Computed values

Within vdW-DF-cx, the (0001) facet of hexagonal Ba3RhC3N3 (No. 176) (t_film = 11.5 Å) is found to have an electron affinity (EA) of 1.1 eV.
The (001) facet of trirutile ZnTa2O6 (t_film = 18.3 Å) was studied in AM05, where its electron affinity (EA) equals 4.5 eV.
The (100) surface of Rb5H3Cl2 (C2/m) (12.5 Å film) was studied in r2SCAN+D3(BJ)-ATM+SOC, where its electron affinity (EA) equals 0.8 eV.
The (110) facet of cubic intermetallic CaYIr (No. 216) (t_film = 16.6 Å) was studied in r2SCAN, where its electron affinity (EA) equals 3.0 eV.
As incorporated on the Se sublattice in a sheet of gallium selenide GaSe (1 in every 18 substituted) was studied in r2SCAN, where its electron affinity (EA) equals 5.4 eV.
The (001) facet of orthorhombic Sr2SiO4 (No. 70) (t_film = 6.4 Å) was studied in PBEsol+D3(BJ), where its electron affinity (EA) equals 2.0 eV.
An ultrathin sheet of copper tin bromide Cu2SnBr6 was studied in PBEsol, where its electron affinity (EA) equals 5.4 eV.
An ultrathin sheet of hexagonal Te2Se (No. 186) (4-layer-thick film) was studied in r2SCAN+D3(BJ) (remark: doubtful), where its electron affinity (EA) equals 5.8 eV.
An ultrathin sheet of monoclinic SbAsO3 (No. 14) (3-layer-thick film) was studied in r2SCAN+rVV10, where its electron affinity (EA) equals 2.1 eV.
Within PBEsol, the (100) surface of Mg2Zn3Se5 (I-4m2) (6.1 Å film) is found to have an electron affinity (EA) of 3.8 eV.
Se substituting for Te in a sheet of Li2TeI6 (1 in 7) was studied in HSE06, where its electron affinity (EA) equals 4.3 eV.
The (001) facet of orthorhombic Bi2SSe2 (No. 62) (t_film = 5.8 Å) was studied in MS0, where its electron affinity (EA) equals 4.3 eV.
Within PBEsol, the (11-20) facet of trigonal HgGeSe (No. 156) (t_film = 3.9 Å) is found to have an electron affinity (EA) of 3.9 eV.
A sheet of AsO2 was studied in optPBE-vdW, where its electron affinity (EA) equals 5.2 eV.
Within PBEsol, the (100) facet of monoclinic CsCu2Cl2I (No. 11) (t_film = 7.1 Å) is found to have an electron affinity (EA) of 2.2 eV.
Within HSE12s, the (11-20) facet of hexagonal silver gold aluminum oxide AgAuAl2O4 (No. 187) (t_film = 5.8 Å) is found to have an electron affinity (EA) of 3.3 eV.
The (010) surface of Bi2InS4I (C2/m) (9.8 Å film) was studied in LDA, where its electron affinity (EA) equals 4.3 eV.
An ultrathin sheet of monoclinic WMoSe2Te2 (No. 8) (3-layer-thick film) was studied in LDA (remark: doubtful), where its electron affinity (EA) equals 4.1 eV.
The (001) facet of orthorhombic Mg2SiO4 (No. 70) (t_film = 8.1 Å) was studied in PBEsol, where its electron affinity (EA) equals 3.5 eV.
A slab model of the (010) surface of strontium tantalum oxide SrTa2O6 (around 8 Å in thickness, indices relative to the ordered structure's axes) was studied in sX-LDA, where its electron affinity (EA) equals 2.9 eV.
The (11-20) facet of rhombohedral ordered Mg0.25Hg0.75Te (No. 160) (t_film = 9.2 Å) was studied in r2SCAN, where its electron affinity (EA) equals 4.1 eV.
An ultrathin sheet of tungsten selenide WSe2 was studied in HSE06, where its electron affinity (EA) equals 3.5 eV.
Within PBEsol, a slab model of the (001) surface of bismuth aluminum oxide BiAlO3 (slab thickness of about 10 Å, indexed in the ordered cell, Bi atoms nearest the surface replaced with Ga) is found to have an electron affinity (EA) of 3.7 eV.
The (100) facet of triclinic mercury thallium sulfide HgTl4S2 (No. 2) (t_film = 15.5 Å) was studied in MS-PBEl, where its electron affinity (EA) equals 3.0 eV.
Within r2SCAN+D3(BJ), an ultrathin sheet of monoclinic platinum tin niobium sulfide PtSn2Nb2S10 (No. 8) (number of layers: 1) is found to have an electron affinity (EA) of 5.7 eV.
Within HSE06, the (11-20) surface of RbPtO6I (P312) (10.4 Å film) is found to have an electron affinity (EA) of 4.8 eV.
The (10-10) facet of rhombohedral Tl2MnGeCl6 (No. 148) (t_film = 8.3 Å) was studied in r2SCAN (remark: not the ground state), where its electron affinity (EA) equals 3.0 eV.
Within HSE06, a slab model of the (110) surface of SrSiAs2 (around 10 Å in thickness, indices relative to the ordered structure's axes) is found to have an electron affinity (EA) of 2.9 eV.
Within HISS+SOC, the (100) facet of orthorhombic Sr3GeO (No. 62) (t_film = 14.2 Å) is found to have an electron affinity (EA) of 1.6 eV.
The (100) surface of ScInCrF6 (C2) (8.7 Å film) was studied in r2SCAN, where its electron affinity (EA) equals 3.1 eV.
Within HSE06, Mg incorporated on the Sb sublattice (5-fold site) in a sheet of InSb2S4F (1 in every 8 substituted) (remark: doubtful) is found to have an electron affinity (EA) of 5.7 eV.
The (100) facet of tetragonal cadmium zinc oxide CdZn2O3 (No. 119) (t_film = 6.6 Å) was studied in r2SCAN, where its electron affinity (EA) equals 4.7 eV.